Simulation summary

The band of the O-H stretch of weakly hydrogen-bonded OH bonded to Hf and Si (one mode per cell) at the reacting site after the step (O)2HfCl2* + H2O → (O)2HfCl(OH)* + HCl (earlier: HfCl4 binds at O-H and loses Cl as HCl, then the grafted group loses Cl as HCl to another O-H) on SiO2 (amorphous, surface OH: 4.1 nm⁻²) (simulation cell of 1.5 nm²) was studied in rev-vdW-DF2 (remark: such values missed their lab check in r2SCAN+rVV10; one small patch, and a learned potential made the glass; the product may have lower forms), where its ω_harm equals 3505 cm-1.
Within r2SCAN, Mo3Si in Pm-3n (Cr3Si-type structure, in shear on (011) along [100], other stresses relaxed) (remark: past the first instability in r2SCAN) is found to have a lowest Christoffel eigenvalue ρv² over all propagation directions at 28% shear strain of 7.3 GPa.
the first intermediate in the aqueous cleavage of the Si-O bond of Si(OH)3-OB(OH)3⁻ (a cluster model of borosilicate glass) by F⁻ with NH4⁺ (3 further explicit waters, etchant at 1 mol/L, its parts already together, associative path; at this point: adduct) was studied in B3LYP-D4/C-PCM, where its Si–O distance to the leaving group equals 1.720 Å, its new Si–F bond length equals 1.775 Å and its angle between the newly formed bond and the leaving-group bond equals 176 degrees.
Within harmonic transition-state theory on rev-vdW-DF2, the reaction CH3OH* → CH3* + OH* on Al-terminated NiAl(100) (remark: this method missed its lab check on barriers) is found to have a log₁₀ of the forward rate constant k_f (s⁻¹) at 200 °C of 5.0, a log₁₀ of the forward rate constant k_f (s⁻¹) at 300 °C of 6.7, a log₁₀ of the forward rate constant k_f (s⁻¹) at 400 °C of 7.9, a log10 of the backward rate constant in site⁻¹ s⁻¹ at 300 °C and unit coverages of -14.2 and a log₁₀ of the surface reaction probability per collision from the gas phase at 300 °C of -0.9.
the reaction Al(CH3)2Cl* → Al(CH3)Cl* + CH3* on Al-terminated Al3Ta(110) precovered with 15.1 F per nm² (1.4 nm² cell) was studied in rev-vdW-DF2 (remark: this method missed its lab check on clean surfaces' barriers; the layer has a lower arrangement that the search missed; the saddle has no imaginary mode on a rigid slab; the surface itself rearranges; counts from the reactant's rearranged layer; the search may have missed a lower arrangement of the layer; may include a further rebuilding of the surface; it binds differently on the clean surface; the clean surface's value is doubtful), where its coverage-induced shift of the transition-state energy from its clean-surface value, both relative to the gas phase equals 1.24 eV.
Si diffusion along the W(110)/N-terminated TiN(111) coincidence interface (lattices matched 14:13 by surface cells, in-plane rotation 0.8°, TiN lattice strained to fit by 0.8% and -2.2%) was studied in r2SCAN (remark: this method missed its lab check; an idealized interface), where its E_m of the Si–vacancy complex on W sites, ∥ [-111] equals 2.84 eV and its E_m of the Si–vacancy complex on W sites, ∥ [1-12] equals 2.84 eV.
gaseous WF4Cl (name: chlorotetrafluorotungsten) was studied in G0W0@ωB97X-D3(BJ)//ωB97X-D3(BJ) (remark: not checked against measurements), where its electron binding energy of occupied level 1, numbered downward from the highest with degenerate levels taken together equals 9.2 eV, its electron binding energy of occupied level 2, numbered downward from the highest with degenerate levels taken together equals 12.9 eV, its electron binding energy of occupied level 3, numbered downward from the highest with degenerate levels taken together equals 13.2 eV, its electron binding energy of occupied level 4, numbered downward from the highest with degenerate levels taken together equals 13.4 eV, its electron binding energy of occupied level 5, numbered downward from the highest with degenerate levels taken together equals 14.6 eV and its electron binding energy of occupied level 6, numbered downward from the highest with degenerate levels taken together equals 14.9 eV.
Within ωB97X-D3(BJ), gaseous Y(OH)(OEt)2⁺ (doublet, cation of: diethoxo(hydroxo)yttrium) is found to have an Y partial atomic charge (Hirshfeld) of 1.10 e, a total Hirshfeld charge on the hydroxido ligand of -0.25 e, a least positive Hirshfeld charge on one ethoxo ligand of -0.19 e, a most positive Hirshfeld charge on one ethoxo ligand of 0.35 e, an Y Hirshfeld spin population of 0.01 and a Hirshfeld spin population on the hydroxo ligand of 0.01.